Simulation summary

amorphous HfO2 with 6.7 OH per nm², then with OH replaced by F at 3.3 per nm², recoil ejection of F from the surface, F recoil perpendicular to and away from the surface, site 1.93 Å below the outermost atom, 2 F–Hf surface bonds, cell area 1.19 nm², 0 K | PBEsol on r²SCAN geometries (remark: not checked against measurements; a learned potential made the glass) | frozen-atom removal energy (to take neutral F far away with every atom frozen): 7.83 eV
rearranged form of fluorinated wurtzite ZnO(10-10), with F, recoil ejection of O from the surface, kick 50° from the outward normal at a random open azimuth to the O atom, which has 3 O-Zn bonds to the surface and lies 1.73 Å below the highest atom, 1.34 nm² cell at 0 K | PBEsol on r²SCAN geometries (remark: not checked against measurements) | frozen-atom removal energy (to take neutral O far away with every atom frozen): 6.89 eV
initially bare TiN(100), with N replaced by 3 Cl at 2.8 per nm², recoil ejection of TiCl from the surface, outward normal kick, whole TiCl moiety with shared ligands, anchored by 1 Ti-N, 3 Ti-Cl and 1 Cl-Ti bonds, Ti 0.48 Å below the highest atom, 0.71 nm² cell, 0 K | PBEsol on r²SCAN geometries (remark: not checked against measurements) | frozen-atom removal energy (to take neutral TiCl far away with every atom frozen): 8.91 eV
reconstructed amorphous SiO2 with free OH after addition of HF at 5.5 per nm², recoil ejection of SiF2(OH) from the surface, center-of-mass impulse on SiF2(OH) along the outward normal, with its Si atom 1.40 Å below the highest atom and 1 Si-O bond to the substrate, cell area 1.45 nm², T = 0 K | PBEsol on r²SCAN geometries (remark: not checked against measurements; a learned potential made the glass) | frozen-atom removal energy (to take neutral SiF2(OH) far away with every atom frozen): 7.62 eV
HF-modified H-Si(110) (originally one H on each top Si, 3.2 HF/nm² added), recoil ejection of SiH2F from the surface, center-of-mass impulse on SiH2F along the outward normal, with its Si atom 0.95 Å below the highest atom and 1 Si-Si bond to the substrate, cell area 1.25 nm², T = 0 K | HSE06 on r²SCAN geometries (remark: the same calculation in r2SCAN missed its lab check on differences between elements' cohesive energies) | frozen-atom removal energy (to take neutral SiH2F far away with every atom frozen): 3.02 eV
amorphous Si3N4 bearing NH2 and NH, reconstructed and then loaded with 6.9 HF per square nanometre, recoil ejection of SiF2 from the surface, T = 0 K, supercell area 1.16 nm², outward normal recoil of the whole SiF2 species, with its Si atom 3.41 Å deeper than the topmost atom and 2 Si–N bonds to the surface | PBEsol on r²SCAN geometries (remark: not checked against measurements; a learned potential made the glass) | frozen-atom removal energy (to take neutral SiF2 far away with every atom frozen): 8.48 eV
non-crystalline InGaZnO4 with OH, rearranged, then with 3.4 bromine per nm² replacing OH, recoil ejection of Zn from the surface, Zn kicked along the outward surface normal, bonded by 3 Zn-O and 1 Zn-Br bonds, 1.80 Å beneath the topmost atom, 1.16 nm² supercell, T = 0 K | DFT-r2SCAN (remark: not checked against measurements; a learned potential made the glass) | frozen-atom removal energy (to take neutral Zn far away with every atom frozen): 7.41 eV
bare Ir(111) surface, recoil ejection of Ir from the surface, outward normal recoil of the highest atom, an Ir with 9 Ir-Ir surface bonds, cell area 0.76 nm², 0 K | DFT-r2SCAN (remark: this method missed its lab check on differences between elements' cohesive energies) | frozen-atom removal energy (to take neutral Ir far away with every atom frozen): 8.94 eV
copper (110) (clean starting surface, added nitrogen coverage 2.8 nm⁻²), recoil ejection of N from the surface, N recoil perpendicular to and away from the surface, site 0.02 Å below the outermost atom, 4 N–Cu surface bonds, cell area 0.72 nm², 0 K | DFT-r2SCAN (remark: this method missed its lab check on differences between elements' cohesive energies) | frozen-atom removal energy (to take neutral N far away with every atom frozen): 4.71 eV
(2×1)-reconstructed Si0.5Ge0.5(100) surface with one H bonded to each dimer atom and 0.8 HCl per nm² added afterward, recoil ejection of SiCl from the surface, SiCl kicked collectively along the outward normal, 1 Si–Si + 2 Si–Ge bonds to the surface, Si depth 1.93 Å below the top atom, cell area 1.22 nm², 0 K | RPBE on r²SCAN geometries (remark: not checked against measurements) | frozen-atom removal energy (to take neutral SiCl far away with every atom frozen): 5.18 eV
bare cubic TaN(100), recoil ejection of Ta from the surface, kick along the outward normal to the Ta atom, which has 5 Ta-N bonds to the surface and lies 0.35 Å below the highest atom, 0.77 nm² cell at 0 K | RPBE on r²SCAN geometries (remark: not checked against measurements) | frozen-atom removal energy (to take neutral Ta far away with every atom frozen): 8.29 eV